Computed values

Within r2SCAN, ZnMoO4 (I41/a) is found to have a static dielectric constant of 19. In the lab, ZnMoO4 (P-1) shows a static permittivity of 8.67 (ceramic, microwave frequency).
Within PET-OMAD-S (machine-learned potential), CaAlSb (I4/mmm, no. 139) is found to have an elastic constant C44 of 12.60 GPa, a Poisson's ratio (Hill average) of 0.321, a longitudinal speed of sound in a polycrystal of 4.041 km/s, a transverse speed of sound in a polycrystal of 2.074 km/s and an elastic Debye temperature of 238.8 K.
Pt2CuIn (Cmmm) was studied in r2SCAN, where its volume equals 16 Å³/atom.
SrIrFeB2 (I-4m2) was studied in PBEsol, where its volume equals 15 Å³/atom.